First-principles data

Compound	Method	Calculated band gap [eV]
ullmannite-type NiSbSe	HSE06	0.00